Task: estimate the r2SCAN+rVV10 result for InGaAs2 (Pna21).
Answer: formation energy -0.38 eV per atom

Q: What does r2SCAN+rVV10 give for FePt3Sb3As3Te2 (P21)?
A: The formation energy is -0.40 eV per atom.

Task: estimate the r2SCAN+rVV10 result for rhombohedral Ba2La2Zn13 (#166).
Answer: formation energy -0.25 eV per atom

Task: estimate the r2SCAN result for hexagonal MgPd2Ga (#194).
Answer: formation energy -0.64 eV per atom

Task: estimate the r2SCAN result for tetragonal Cu4ScIn3Si4S16 (#81).
Answer: formation energy -0.80 eV per atom

Task: estimate the r2SCAN+rVV10 result for Cs2MgBeAs2 (Ibam).
Answer: formation energy -0.62 eV per atom

Task: estimate the r2SCAN result for hexagonal Rb2AlO(BO3) (#174).
Answer: formation energy -2.51 eV per atom

Q: What does r2SCAN+rVV10 give for Cs2HfI4Br2 (C2/m)?
A: The formation energy is -1.61 eV per atom.

Task: estimate the r2SCAN+rVV10 result for tetragonal CdBe3S4 (#121).
Answer: formation energy -1.06 eV per atom

Task: estimate the r2SCAN result for trigonal Zr11O6 (#157).
Answer: formation energy -2.01 eV per atom

Task: estimate the r2SCAN result for orthorhombic Fe3Al2B2 (#65).
Answer: formation energy -0.27 eV per atom

In experiments on Gd2O3 (Ia-3), the formation enthalpy is -1819.6 kJ/mol, or -3.7718 eV/atom (298.15 K).
Q: What does r2SCAN give for Gd2O3 (Cmce)?
A: The formation energy is -3.62 eV per atom.

Q: What does r2SCAN give for orthorhombic Y3Si2As (#59)?
A: The formation energy is -1.18 eV per atom.

Q: What does PBEsol give for triclinic AlMo6S8 (#1)?
A: The formation energy is -0.79 eV per atom.

Measurements on BaAl2Si2O8 (phase not stated) find a formation enthalpy of -4222.1 kJ/mol, or -3.3661 eV/atom (298 K).
Task: estimate the PBEsol result for tetragonal BaAl2Si2O8 (#93).
Answer: formation energy -2.91 eV per atom

Q: What does HSE06 give for Cs3BiO3 (I-43m)?
A: The formation energy is -1.27 eV per atom.

Task: estimate the r2SCAN result for CO2 phase I.
Answer: formation energy -1.36 eV per atom

Q: What does r2SCAN give for tetragonal Os5GaAl7 (#107)?
A: The formation energy is -0.50 eV per atom.

Q: What does r2SCAN give for monoclinic Pr3Ta3N8 (#14)?
A: The formation energy is -1.50 eV per atom.

Q: What does r2SCAN give for triclinic CaHf4O9 (#1) (spin-paired calculation)?
A: The formation energy is -3.74 eV per atom.

Task: estimate the r2SCAN+rVV10 result for orthorhombic MgAl4As4Te (#36).
Answer: formation energy -0.64 eV per atom

Task: estimate the r2SCAN result for orthorhombic La2CeYTi2O10 (#31).
Answer: formation energy -3.68 eV per atom

Q: What does r2SCAN give for monoclinic Ti9Nb9Zn17Ga37 (#5) (spin-paired calculation)?
A: The formation energy is -0.33 eV per atom.

Task: estimate the r2SCAN result for trigonal Li6MgZnP (#156).
Answer: formation energy -0.34 eV per atom